compound, functional, remark, result
RuH2(PF3)* dissociation to RuH(PF3)* + H* at the (0001) surface of ruthenium, harmonic transition-state theory on RPBE//rev-vdW-DF2, "the barrier may be too low, as DFT didn't follow the whole path", log10 of the forward rate constant in s⁻¹ (200 °C) 12.3; log10 of the forward rate constant in s⁻¹ (300 °C) 12.5; log10 of the forward rate constant in s⁻¹ (400 °C) 12.6
"detachment of CH3C(CH2)(CH3)N from the Mo adatom of Mo(CH3C(CH2)(CH3)N)* on Mo(110), with CH3C(CH2)(CH3)N remaining on the surface", harmonic transition-state theory on RPBE//rev-vdW-DF2, an earlier saddle may be higher, "log10 of the forward rate constant in s⁻¹ (200 °C) 10.2; log10 of the forward rate constant in s⁻¹ (300 °C) 10.6; log10 of the forward rate constant in s⁻¹ (400 °C) 10.9; log10 of the backward rate constant in s⁻¹ (300 °C, per site at unit coverages) 7.9"